Simulation summary

formula & symmetry & system & theory & quadrupolar splitting for Au [mm/s] & electric field gradient V$_{zz}$ at Au [×10²¹ V/m²] & EFG asymmetry (Au) \\
\hline
orthorhombic Sr$_3$Rh$_2$Au$_2$Ge$_4$ & Immm & 197Au Mössbauer spectroscopy & r²SCAN & 4.24 & 39.9 & 0.10 \\